Computed values

zircon-type lutetium orthovanadate (I4_1/amd, #141), temperature: 300, grain: 20 by Boltzmann equation in PET-MAD, on a structure that the potential relaxed and DFT didn't → direction-averaged lattice thermal conductivity at 300 K from the phonon BTE with a machine-learning interatomic potential 6.66 W/mK, maximum directional lattice thermal conductivity κ_lat at T = 300 K (BTE with MLIP force constants) 8.58 W/mK, Boltzmann-transport lattice thermal conductivity κl along the poorest-conducting direction at 300 K from a machine-learned force field 5.70 W/mK, ratio of largest to smallest principal lattice thermal conductivity at 300 K from the phonon Boltzmann equation with a machine-learnt potential 1.50, average lattice thermal conductivity without isotope scattering at 300 K from the Boltzmann transport equation with a machine-learned interatomic potential 6.67 W/mK, average fractional linewidth Γ/ω at T = 300 K from the phonon BTE with an ML potential 2.21 %; vs measured: thermal conductivity 9.77 W/(m K) (zircon type, along c)